DFT results

vacuum-separated Hf<sub>0.5</sub>Zr<sub>0.5</sub>O<sub>2</sub> (001) slab containing 6 cation planes and constructed from the non-centrosymmetric orthorhombic structure (space group Pca2_1), polar axis c, Hf and Zr in alternate planes, with 2 × (F⁻ added on the positive face and O replaced by F on the negative face) per 26 Å² cell, faces named by its polarization as cut | r2SCAN on r2SCAN+rVV10 geometries (remark: not checked against measurements; the film left that phase as it relaxed, and what it became depends on the search) | excess energy normalised to surface area, averaged over both sides, taking the crystal and free HF and H<sub>2</sub>O at 0 K as zero: -0.262 J/m2 | ΔE vs. bulk m-phase (P21/c) and free HF and H<sub>2</sub>O at 0 K: -16.7 meV per cation | difference in vacuum energy level, positively poled face minus negatively poled face: 0.01 eV
vacuum-separated HfO<sub>2</sub> (111) slab containing 5 cation planes and constructed from the non-centrosymmetric orthorhombic structure (space group Pca2_1), [001] polar axis, 1×2 in-plane cell, 3 OH⁻ per 90 Å² cell bound to the positive side, each balanced by one H⁺ bound to the negative side | r2SCAN+rVV10 (remark: not checked against measurements; includes the effect of the field from its faces' net charge) | surface excess energy per unit area relative to the parent crystal and gaseous H<sub>2</sub>O at 0 K, averaged over both sides: 1.173 J/m2 | energy above the monoclinic bulk (space group P21/c), with H<sub>2</sub>O referenced to the free molecule at 0 K: 373.5 meV per cation | energy of reaction of the pristine film with H<sub>2</sub>O, per charge pair formed on its faces (negative if exothermic): -2.207 eV
t-ZrO<sub>2</sub> (100) slab in vacuum (P42/nmc, 3 cation layers), indexed with a = 3.6 Å, b = 3.6 Å, c = 5.2 Å, no adsorbates | r2SCAN on r2SCAN+rVV10 geometries (remark: not checked against measurements; the film left that phase as it relaxed, and what it became depends on the search) | slab energy in excess of the bulk crystal divided by the total area of both surfaces: 1.362 J/m2 | E<sub>rel</sub> (reference: bulk monoclinic P21/c): 1139.7 meV per cation | abs(E<sub>vac</sub>(top face) − E<sub>vac</sub>(bottom face)): 0.09 eV